DFT results

* Zr2Co2Sn (space group Cmmm), (110) surface, 14.9 Å film: PBEsol surface energy 2.0 J/m^2
* AlNbC2(11-20) surface (space group R-3m, No. 166), 4.7 Å thick: WC (remark: doubtful: it includes the strain energy of another functional's geometry) surface energy 3.1 J/m^2
* Rh2PdSn(100) surface (space group I4/mmm, No. 139), 8.1 Å thick: mBEEF (remark: doubtful: it includes the strain energy of another functional's geometry) surface energy 1.6 J/m^2
* Ir3Cu2(10-11) surface (space group R-3m, No. 166), 6.9 Å thick: r2SCAN surface energy 2.5 J/m^2
* STO (SrTiO3) (space group P2_1/m, No. 11), (010) surface, 7.7 Å thick: PET-OMat-S (machine-learned potential) surface energy 0.7 J/m^2
* Ba2PoMnO6(110) surface (space group Fm-3m, No. 225), 11.6 Å thick: HSE12 (remark: not the ground state; doubtful: it includes the strain energy of another functional's geometry) surface energy 1.0 J/m^2
* SrMgNiGa(11-20) surface (space group R3m, No. 160), 4.2 Å thick: SevenNet-l3i5 (machine-learned potential) surface energy 0.5 J/m^2
* Ti2Rh(110) surface (space group I4/mmm, No. 139), 8.6 Å thick: PET-OMat-S (machine-learned potential) surface energy 1.9 J/m^2
* MgYAu4Zn2 (space group R-3m), (11-20) surface, 9.0 Å film: MACE-MPA-0 (machine-learned potential) surface energy 0.8 J/m^2
* AuGaSe2 (space group P42/m), (101) surface, 4.4 Å film: PBEsol surface energy 0.3 J/m^2
* Mg3Au2In(101) surface (space group P4/mmm, No. 123), 9.5 Å thick: r2SCAN surface energy 0.9 J/m^2
* SrCaZnP2(010) surface (space group Cmc2_1, No. 36), 8.0 Å thick: HSE06 surface energy 0.9 J/m^2
* W5Mo(110) surface (space group C2/m, No. 12), 6.0 Å thick: PBEsol surface energy 4.1 J/m^2
* Hg2SiS4 (space group I-42m), (101) surface, 15.1 Å film: PBEsol surface energy 0.2 J/m^2
* Ni3In4(110) surface (space group C2/m, No. 12), 7.8 Å thick: MACE-MPA-0 (machine-learned potential) surface energy 0.9 J/m^2
* Mg2GeSiO6(010) surface (space group P2_1/c, No. 14), 10.1 Å thick: MS0 (remark: doubtful: it includes the strain energy of another functional's geometry) surface energy 1.4 J/m^2
* K3F2Br(100) surface (space group Immm, No. 71), 4.3 Å thick: HSE06 surface energy 0.2 J/m^2
* HfZrTa2Si2(100) surface (space group I4mm, No. 107), 3.8 Å thick: rev-vdW-DF2 (remark: doubtful: it includes the strain energy of another functional's geometry) surface energy 2.6 J/m^2
* HgInPSe (space group R3m), (11-20) surface, 8.4 Å film: HSE06 surface energy 0.4 J/m^2
* CsAu2F7(001) surface (space group C2/c, No. 15), 12.6 Å thick: r2SCAN surface energy 0.1 J/m^2
* CaIrNiP2(100) surface (space group I-4m2, No. 119), 3.9 Å thick: PBEsol surface energy 1.2 J/m^2
* Co4PtNi(110) surface (space group Pmm2, No. 25), 4.1 Å thick: EAM (force field) surface energy 2.2 J/m^2
* MgLaRhSi2(100) surface (space group I-4m2, No. 119), 8.2 Å thick: HISS (remark: doubtful: it includes the strain energy of another functional's geometry) surface energy 1.5 J/m^2
* Sc4IrCu2Zn (space group R-3m), (10-10) surface, 6.6 Å film: PBEsol surface energy 1.7 J/m^2